Calculated properties

Calculations on NbVN2 (Pmm2) with vdW-DF-cx yield a density of electronic states g(E) within roughly 0.2 eV on either side of the Fermi level of 0.132 states/eV per atom.

With LDA, we obtain for GaCaN (P4/nmm, no. 129) (-1.6% (001) biaxial strain) a density of electronic states g(E) within roughly 0.2 eV on either side of the Fermi level of 0.142 states/eV per atom, a strain energy E_s of 4.965 meV/atom and a half-trace of the in-plane stress tensor (compression negative) of -3.406 GPa.

Calculations on FeWS3Se (P3m1) (at 1 GPa) with rev-vdW-DF2 yield a density of electronic states g(E) within roughly 0.2 eV on either side of the Fermi level of 0.518 states/eV per atom, a spin polarization ratio near the Fermi energy of -42.83 % and a maximum site-projected spin moment of 1.508 μ_B.

With PBE, we obtain for Co₇Mn (P4/mmm, no. 123) (+2.4% (001) biaxial strain, out-of-plane dimension fixed) a density of electronic states g(E) within roughly 0.2 eV on either side of the Fermi level of 1.450 states/eV per atom, a spin polarization ratio near the Fermi energy of -29.05 % and a maximum site-projected spin moment of 2.485 μ_B.

With r2SCAN, we obtain for RuCoPdSi6 (I4mm) a density of electronic states g(E) within roughly 0.2 eV on either side of the Fermi level of 0.410 states/eV per atom.

With PBE, we obtain for Ti2VTa2C5 (R-3m) (-1.5% biaxial strain in the (0001) plane) a density of electronic states g(E) within roughly 0.2 eV on either side of the Fermi level of 0.323 states/eV per atom, a strain energy E_s of 8.972 meV/atom and a half-trace of the in-plane stress tensor (compression negative) of -9.390 GPa.

With rSCAN, we obtain for CuNiRh (I4mm, no. 107) (-1% (001) biaxial strain) a density of electronic states g(E) within roughly 0.2 eV on either side of the Fermi level of 0.923 states/eV per atom, a mean Fermi velocity ⟨v_F⟩ of 3.641 10⁵ m/s, a spin polarization ratio near the Fermi energy of -57.52 % and a maximum site-projected spin moment of 0.841 μ_B.

Calculations on a 2D sheet of SnZrTe₄ with PBEsol yield a density of electronic states g(E) within roughly 0.2 eV on either side of the Fermi level of 0.337 states/eV per atom.